DFT results

Crystal; System; Method; Remark; Result
amorphous La2O3; interstitial Ag, mean over sites; HSE06; "this method failed its lab check; a learned potential made the glass"; "acceptor ionization energy (0/1−) 2.78 eV; (0/1−) acceptor level below the conduction band 1.96 eV; (3+/1+) transition level above the valence band 1.14 eV; (3+/1+) transition level below the conduction band 3.61 eV; (1+/1−) transition level above the valence band 3.01 eV; (1+/1−) transition level below the conduction band 1.73 eV"
a-O60Y40; Y-site Ge (Ge_{Y}), mean over sites; r2SCAN; "the same calculation in HSE06 failed its lab check; a learned potential made the glass"; "(1+/0) donor level above the valence band 3.03 eV; acceptor ionization energy (0/1−) 1.53 eV; (1+/1−) transition level above the valence band 2.28 eV"